DFT results

* hexagonal Mg3Ir2RhAl3 (P-62m): SG4 volume 15.3 Å³ per atom
* tetragonal CaPtSiGe2 (I4mm), +1.2% biaxial strain in the (110) plane: SCAN+rVV10 volume 18.7 Å³ per atom
* TiRh5 (Cmmm), -1% uniaxial strain along [001]: HISS volume 13.5 Å³ per atom
* tetragonal ScAlN2 (P4/nmm), at 3 GPa: SOGGA volume 9.7 Å³ per atom
* L11 PtCu (R-3m), at 9 GPa: LDA volume 12.6 Å³ per atom
* tetragonal BaPdGe3 (I4mm), -2% uniaxial strain along [110]: r2SCAN+D3(BJ)-ATM volume 21.3 Å³ per atom
* cubic MgAu4Sn (F-43m): MACE-MPA-0 (machine-learned potential) volume 20.7 Å³ per atom
* Y2SSe2 (R-3m): HSE06+D3 volume 27.5 Å³ per atom
* cubic Cs2CdZnF6 (Fm-3m): r²SCAN volume 16.3 Å³ per atom
* orthorhombic VMoP2 (Imm2): r²SCAN volume 13.8 Å³ per atom
* tetragonal HfTi2Zn3 (P4/mmm): PET-OMat-S (machine-learned potential) volume 16.4 Å³ per atom
* Mg4Mn4Si3Ge (I4mm): PET-OMat-S (machine-learned potential) (remark: not the ground state) volume 15.7 Å³ per atom
* rhombohedral Cs3TlF4 (R3m), -1% biaxial strain in the (0001) plane: GGA-PBEsol volume 25.5 Å³ per atom
* orthorhombic TaCo (Cmcm): LDA volume 13.6 Å³ per atom
* tetragonal TaNb2P3 (I4_1md): HSE volume 15.6 Å³ per atom
* cubic Ti6PdPt (Pm-3), +0.75% biaxial strain in the (110) plane: HSE volume 15.9 Å³ per atom
* orthorhombic Ca2NiPtGa (Imm2): MACE-MPA-0 (machine-learned potential) volume 20.7 Å³ per atom
* tetragonal Mg5PdAl (P4/mmm): BLYP volume 21.4 Å³ per atom
* trigonal LiLuTe2 (P3m1): HSE volume 30.5 Å³ per atom
* Ga3Al2N4As (R3m): HSE volume 13.6 Å³ per atom
* tetragonal Co2HfSi2 (I4/mmm), +1% biaxial strain in the (110) plane: HSE volume 13.2 Å³ per atom
* LiYNiSi (F-43m): LDA volume 14.2 Å³ per atom
* tetragonal In5GaS8 (I-4), at 8 GPa: r²SCAN volume 19.3 Å³ per atom
* rhombohedral BaZrP2 (R-3m): r²SCAN volume 25.0 Å³ per atom
* rhombohedral KInI2 (R3m): r²SCAN volume 44.2 Å³ per atom
* tetragonal Zr2PdAu (P4/mmm): MS-PBEl volume 18.8 Å³ per atom
* In4Al2NSbAs4 (Pm): vdW-DF3-opt2 volume 25.3 Å³ per atom
* tetragonal WZn2Ag (P4/mmm): PET-MAD-S 1.6 (machine-learned potential) volume 15.1 Å³ per atom
* beta-platinum dioxide (Pnnm), -3% uniaxial strain along [001]: PET-OMAD-S+D3(BJ) (machine-learned potential) volume 10.3 Å³ per atom
* cubic In4AsP3 (Pm-3m): GFN1-xTB (tight binding) volume 19.8 Å³ per atom
* trigonal Fe2CoIr6 (P-31m): r²SCAN volume 13.5 Å³ per atom
* orthorhombic Hf3CO2 (Immm), -1% biaxial strain in the (001) plane: GGA-PBEsol volume 11.7 Å³ per atom